1. coincidence interface of tetragonal MoSi2(110) with N-terminated WC-type TaN(0001), 4:9 coincidence cell, rotation angle 0.1°, TaN strained by 2.8% and 2.5%: RPBE (remark: not checked against measurements; an idealized interface) work of cleavage in MoSi2, interfacial layer retained at the interface 3.48 J m-2
2. the coincidence interface of tetragonal MoSi2(110) with TiN(001), matched at 6:12 surface cells, rotated by 1.7°, TiN strained by 2.7% and -3.8%: r²SCAN (remark: not checked against measurements; an idealized interface; the partner is strained, as a thick film wouldn't be) work of cleavage in MoSi2, interfacial layer retained at the interface 3.23 J m-2